Computed values

1. Sc4MgRhCu2 (space group R-3m, No. 166): r2SCAN modulus of rigidity 32.4 GPa, Young's modulus of elasticity 86.5 GPa, Poisson coefficient 0.33, volumetric mass density 4.94 g/cm^3, bulk modulus of elasticity 86.9 GPa, universal anisotropy index (5G_V/GR + KV/KR − 6) 0.35